First-principles data

* orthorhombic scandium phosphide Sc₃P₂ in Pnma, #62: r²SCAN saturation magnetisation μ_0M_s 0.11 T, spin polarization P at the Fermi energy -14 %
* Cu3ZrTe4 in P-43m: r²SCAN+rVV10 modulus of elasticity in shear 16.9 GPa, Young's modulus 43.9 GPa, Poisson ratio 0.30, density ρ 6.30 g/cc, K 36.5 GPa, universal anisotropy index (5G_V/GR + KV/KR − 6) 0.00